Simulation summary

When wolframite-type O4ScTa (P2/c, No. 13) is calculated with LDA, the ΔEf is -3.6 eV per atom.